Simulation summary

DFT-PBEsol run on Ni3PtSb4Sr2 (P-4m2, no. 115), neutral antimony vacancy (V_{Sb}) (site 2 of 3), supercell of 30 atoms finished: density of states within about 0.4 eV of the Fermi level = 0.591 states/eV per atom
GAM run on As2CrLa (R-3m, no. 166) (remark: doubtful: it includes the strain energy of another functional's geometry) finished: formation energy = -0.4 eV per atom